DFT results

short-circuited CoSi2(001)/wz-AlN(0001)/CoSi2(001) heterostructure with each electrode terminated by its Co plane, ferroelectric thickness 8 cation layers, mismatch strain applied to fluorite-phase CoSi2, abrupt junctions, one domain by HSE06 band edges on the r2SCAN+rVV10 line-up (remark: this method missed its lab check; an electrode reconstructed) => EC − EF at the interface that the polarisation points away from 3.70 eV, n-type SBH (polarization into the interface) 2.28 eV, hole injection barrier at the electrode from which the polarization points away 1.93 eV, p-type SBH (polarization into the interface) 3.35 eV
α-quartz silica, vacancy–P complex (V_O–P_Si), M_tot = 0 μ_B at q = +1, M_tot = 1 μ_B at q = 0, metastable state at q = 0 by r2SCAN (remark: such energies were too low in their lab check) => vertical optical ionization energy, electron to the conduction band, initial charge state 0 4.09 eV, vertical emission energy for recombination of a valence band hole with the defect in charge state 0 2.52 eV
a polycrystalline fcc Au interconnect line with no liner, trench twice as deep as wide, 295 K, diffuse walls, grains as long as the conductor is wide by r2SCAN + a Boltzmann-Landauer line model (remark: not checked against measurements; some of the line model's inputs missed their lab checks; the comparison may favor copper; the functionals differ widely on the bulk resistivity; the grain boundaries' resistance may not be converged; the grain boundaries' resistance may depend on the cell) => resistance ratio to a Cu line with a 2 nm liner in a 10 nm wide trench 0.526, resistance ratio to a Cu line with a 2 nm liner in a 20 nm wide trench 0.951, resistance ratio to a Cu line with a 2 nm liner in a 50 nm wide trench 1.32
low-density amorphous structure of InGaZnO4 at 4.75 grams per cubic centimetre, Zn atom (neighbours O at 1.88, 1.91 and 1.95 Å; nearest metal Ga at 2.97 Å; 4.56 Å from the defect) at an O vacancy (charge +1; the missing O was bonded to 1 In, 2 Ga and 1 Zn; nearest metals Ga at 1.9 Å, Ga at 2.1 Å, In at 2.3 Å, Zn at 2.5 Å and Ga at 2.9 Å) by r2SCAN (remark: a learned potential made the glass; this form is never the stable one in HSE06) => s-orbital spin population in the atom's PAW sphere 0.006 electrons, p component of the local spin magnetization in the PAW sphere 0.004 electrons, d contribution to the atomic spin moment inside the PAW sphere 0.002 electrons
N segregated at the Σ9 (114)[1-10] symmetric tilt grain boundary in bcc Mo, 0.84 nm² per solute atom by r2SCAN (remark: only its sign was checked against measurements) => Rice-Wang change in work of separation per solute atom, solute at its most stable site on either fracture surface (negative if embrittling) -0.67 eV, ΔW_sep (solute at its lowest-energy fracture-surface site) -0.13 J m-2
otherwise clean 2×1-reconstructed Si(001) under an in-plane strain of −1.5%, reaction SiH2Cl* → SiH2* + Cl* (decomposition of an adsorbed fragment; the group's Cl moves to a surface Si atom that is three or more bonds from its site, and its Si atom bonds to a surface Si atom that is two bonds from its site) at the two atoms of one dimer (Si-SiH2Cl and Si-Cl), 2.29 nm² supercell by HSE06-D3(BJ)//r2SCAN+rVV10 (remark: not checked against measurements) => ΔEr to the product at the lowest-energy site found -0.82 eV
Al substituted at the Zr position in non-crystalline Cu50Zr50, unweighted average over sites by r2SCAN (remark: not checked against measurements; a learned potential made the glass; only 1 site gave a value) => formation energy of the substitutional atom, bulk Al and Zr references -0.51 eV
amorphous 5:1:6 indium-gallium-zinc oxide, O atom (bonded to 4 In; 2.86 Å from the defect) at interstitial H (charge +1; as a hydroxyl; nearest metals In at 2.6 Å, In at 2.6 Å, In at 2.7 Å, In at 2.8 Å and Zn at 3.5 Å) by r2SCAN (remark: not checked against measurements; a learned potential made the glass; includes a lasting rearrangement of the glass; without the cell's charged background, about 0.2 eV higher per unit of positive charge; with the core hole its sign may differ) => initial-state contribution to the O 1s binding energy shift from the average over O atoms in the defect-free film 0.09 eV, initial-state contribution to the O 1s binding energy shift, referenced to the same atom with no defect present 0.08 eV